DFT results

crystal, space group, system, method, result
VZrSe2Te2, -, "2D sheet, ε_biax = +0.8% in plane", PBEsol, density of states N(E) averaged over approximately E_F ± 0.2 eV 0.572 states/eV per atom; DOS spin polarization near E_F 66.70 %; largest local spin magnetic moment μ_spin 1.305 μ_B; strain energy per atom 0.833 meV per atom; mean in-plane stress (σ_xx + σ_yy)/2 (negative in compression) 0.492 N/m
Co2ThGe2, "P4/nmm, No. 129", in the ferromagnetic phase, LDA, density of states N(E) averaged over approximately E_F ± 0.2 eV 0.915 states/eV per atom